DFT results

Cu2PtZr (No. 63) by DFT-HSE06 (remark: doubtful: it includes the strain energy of another functional's geometry) -> formation energy -0.52 eV/atom
GaMg2Ti (No. 123) by DFT (LDA) -> formation energy -0.13 eV/atom
Pt2S2SiSn (No. 4) by PET-MAD-S 1.6 (machine-learned potential) -> formation energy -0.71 eV/atom
Al3InS4Se2 (No. 8) by vdW-DF3-opt1 -> formation energy -0.96 eV/atom